DFT results

HSE06 predicts that Cs1 Nb1 O4 Rb2 in #121 (+1.5% [001]/[100] shear strain) has a calculated direct gap Eg,dir of 4.980 eV. r2SCAN gives ordered Hf0.5Zr0.5Co2 in #164 a near-Fermi-level density of states (DOS, window half-width ≈ 0.4 eV) of 1.070 states/eV per atom, a DOS spin polarization near EF of -38.48 % and a maximum site-projected spin moment of 1.568 μB. MACE-MPA-0 (machine-learned potential) gives Bi2 Ca1 Hg2 Na2 in #166 ((0001) in-plane biaxial strain of +2%) a cell volume per atom of 32.3 Å³/atom. M06-SX gives Cd2 In1 La1 Si1 in #107 a calculated bandgap of 0.00 eV.